Task: estimate the r2SCAN result for an O atom (bonded to 1 In and 2 Ga; 2.82 Å from the defect) at an O vacancy holding one H (charge -1; as H on metal; the missing O was bonded to 3 Ga; nearest metals Ga at 1.5 Å, Ga at 2.1 Å, Ga at 2.4 Å, Ga at 3.7 Å and Ga at 3.8 Å) in amorphous In-Ga-Zn-O (In:Ga:Zn = 1:4:1) (remark: such values missed their lab check; a learned potential made the glass; metals trap two of the electrons, and in HSE06 such forms are almost never as stable as charge +1).
Answer: C_Q(¹⁷O) 5.23 MHz and asymmetry parameter of the nuclear quadrupole interaction 0.30

Q: What does r2SCAN give for an O atom (bonded to 3 Ga; 3.88 Å from the defect) at an O vacancy (charge 0; the missing O was bonded to 3 Ga; nearest metals Ga at 1.7 Å, Ga at 2.2 Å, Ga at 2.2 Å, Ga at 3.4 Å and Ga at 3.5 Å) in amorphous In-Ga oxide (In:Ga = 1:5) (remark: such values missed their lab check; a learned potential made the glass; includes a lasting rearrangement of the glass)?
A: The C_Q(¹⁷O) is 5.71 MHz and the asymmetry parameter of the nuclear quadrupole interaction is 0.43.

Q: What does HSE06 on r²SCAN geometries give for an O atom (bonded to 2 Ga and 1 Zn; 3.55 Å from the defect) at interstitial H (charge -1; as H on metal; nearest metals Ga at 1.6 Å, Ga at 2.5 Å, Zn at 2.6 Å, Ga at 2.9 Å and Ga at 3.1 Å) in Ga-Zn-O in the amorphous phase (Ga:Zn at. ratio 2:1) (remark: such values missed their lab check; a learned potential made the glass; usually not the lowest form at this charge; the sign means little, as η is near 1)?
A: The C_Q(¹⁷O) is 4.57 MHz.

Task: estimate the HSE06 on r²SCAN geometries result for an O atom (bonded to 2 In and 2 Zn; 3.62 Å from the defect) at interstitial H (charge +1; as a hydroxyl; nearest metals In at 2.6 Å, In at 2.6 Å, In at 2.7 Å, Zn at 2.8 Å and Zn at 2.9 Å) in In-Zn-O in the amorphous phase (In:Zn at. ratio 2:1) (remark: such values missed their lab check; a learned potential made the glass).
Answer: C_Q(¹⁷O) 2.34 MHz

Task: estimate the LAK on r²SCAN geometries result for an O atom (bonded to 2 In and 1 Zn at 1.84 to 2.07 Å) in In-Zn-O in the amorphous phase (In:Zn at. ratio 5:1) (quenched sample no. 4, free of defects) (remark: such values missed their lab check; a learned potential made the glass).
Answer: C_Q(¹⁷O) 3.63 MHz

Task: estimate the r²SCAN with semicore states result for an O atom (bonded to 2 Ga and 1 Zn at 1.83 to 1.94 Å) in Ga-Zn-O in the amorphous phase (Ga:Zn at. ratio 5:1) (quenched sample no. 7, free of defects) (remark: such values missed their lab check; a learned potential made the glass).
Answer: C_Q(¹⁷O) 6.52 MHz

Q: What does HSE06 on r²SCAN geometries give for an O atom (bonded to 4 Zn; 3.78 Å from the defect) at interstitial H (charge +1; as a hydroxyl; nearest metals Zn at 2.2 Å, Ga at 2.5 Å, Zn at 2.5 Å, Zn at 2.9 Å and Ga at 3.0 Å) in Ga-Zn-O in the amorphous phase (Ga:Zn at. ratio 1:2) (remark: such values missed their lab check; a learned potential made the glass)?
A: The C_Q(¹⁷O) is 2.78 MHz.

Q: What does LAK on r²SCAN geometries give for an O atom (bonded to 2 In and 1 Zn; 3.38 Å from the defect) at an O vacancy with one H 4.1 Å away (charge +1; as H on metal; the missing O was bonded to 2 Ga and 1 Zn; the metals nearest to the vacant site are Zn at 2.0 Å, Ga at 2.5 Å, Ga at 3.3 Å, In at 3.6 Å and In at 3.7 Å) in low-density amorphous InGaZnO4 (4.75 g/cm³) (remark: such values missed their lab check; a learned potential made the glass; includes a lasting rearrangement of the glass)?
A: The C_Q(¹⁷O) is 4.59 MHz.

Task: estimate the LAK on r²SCAN geometries result for an O atom (bonded to 3 In and 1 Zn; 3.90 Å from the defect) at an O vacancy holding two H (charge +2; as one H on metal and a hydroxyl; the missing O was bonded to 2 Ga and 1 Zn; nearest metals Ga at 1.8 Å, Zn at 1.9 Å, Ga at 2.8 Å, Ga at 3.2 Å and In at 3.5 Å) in amorphous In-Ga-Zn-O (In:Ga:Zn = 10:1:1) (remark: such values missed their lab check; a learned potential made the glass).
Answer: C_Q(¹⁷O) 3.59 MHz

Task: estimate the HSE06 on r²SCAN geometries result for an O atom (bonded to 1 In and 2 Ga; 2.84 Å from the defect) at an O vacancy (charge +2; the missing O was bonded to 3 Ga; nearest metals Ga at 1.9 Å, Ga at 2.2 Å, Ga at 2.6 Å, In at 2.8 Å and Ga at 3.1 Å) in In-Ga-O in the amorphous phase (In:Ga at. ratio 1:2) (remark: such values missed their lab check; a learned potential made the glass; includes a lasting rearrangement of the glass; the sign means little, as η is near 1).
Answer: C_Q(¹⁷O) 5.33 MHz

Task: estimate the r²SCAN with semicore states result for an O atom (bonded to 3 In at 2.06 to 2.23 Å) in amorphous In-Ga-Zn-O (In:Ga:Zn = 3:2:1) (quenched sample no. 8, free of defects) (remark: such values missed their lab check; a learned potential made the glass).
Answer: C_Q(¹⁷O) 5.85 MHz

Task: estimate the r2SCAN result for an O atom (bonded to 5 Zn; 2.59 Å from the defect) at interstitial H (charge -1; as H on metal; nearest metals Zn at 1.6 Å, In at 1.8 Å, Zn at 2.4 Å, Zn at 2.9 Å and Zn at 3.1 Å) in In-Zn-O in the amorphous phase (In:Zn at. ratio 1:2) (remark: such values missed their lab check; a learned potential made the glass; usually not the lowest form at this charge).
Answer: C_Q(¹⁷O) 3.22 MHz and asymmetry parameter of the nuclear quadrupole interaction 0.20

Q: What does HSE06 on r²SCAN geometries give for an O atom (bonded to 3 In; 2.85 Å from the defect) at interstitial H (charge -1; as a hydroxyl; nearest metals Ga at 2.5 Å, In at 2.7 Å, In at 2.8 Å, In at 3.0 Å and Ga at 3.0 Å) in amorphous In-Ga-Zn-O (In:Ga:Zn = 2:3:1) (remark: such values missed their lab check; a learned potential made the glass; it may ionize in a larger cell; metals trap two of the electrons, and in HSE06 such forms are almost never as stable as charge +1)?
A: The C_Q(¹⁷O) is 4.58 MHz.

Q: What does HSE06 on r²SCAN geometries give for an O atom (bonded to 2 In and 1 Zn; 2.84 Å from the defect) at interstitial H (charge -1; as a hydroxyl; nearest metals Zn at 2.5 Å, Ga at 2.7 Å, In at 2.7 Å, Zn at 2.7 Å and In at 2.9 Å) in amorphous In-Ga-Zn oxide (In:Ga:Zn = 3:1:1) (remark: such values missed their lab check; a learned potential made the glass; it may ionize in a larger cell; metals trap two of the electrons, and in HSE06 such forms are almost never as stable as charge +1)?
A: The C_Q(¹⁷O) is 4.74 MHz.

Task: estimate the r2SCAN result for an O atom (bonded to 1 In and 2 Ga; 3.90 Å from the defect) at an O vacancy (charge +2; the missing O was bonded to 3 In and 1 Ga; nearest metals In at 2.3 Å, Ga at 2.4 Å, In at 2.5 Å, In at 3.2 Å and Ga at 3.5 Å) in In-Ga-O in the amorphous phase (In:Ga at. ratio 2:1) (remark: such values missed their lab check; a learned potential made the glass).
Answer: C_Q(¹⁷O) 6.11 MHz and asymmetry parameter of the nuclear quadrupole interaction 0.57

Task: estimate the LAK on r²SCAN geometries result for an O atom (bonded to 2 In, 1 Ga and 1 Zn; 2.81 Å from the defect) at an O vacancy with one H 3.6 Å away (charge -1; as H on metal; the missing O was bonded to 1 In, 2 Ga and 1 Zn; the metals nearest to the vacant site are Ga at 1.3 Å, In at 1.7 Å, Zn at 2.7 Å, Ga at 3.1 Å and Zn at 3.3 Å) in amorphous In-Ga-Zn-O (In:Ga:Zn = 2:1:3) (remark: such values missed their lab check; a learned potential made the glass; metals trap two of the electrons, and in HSE06 such forms are almost never as stable as charge +1).
Answer: C_Q(¹⁷O) 2.40 MHz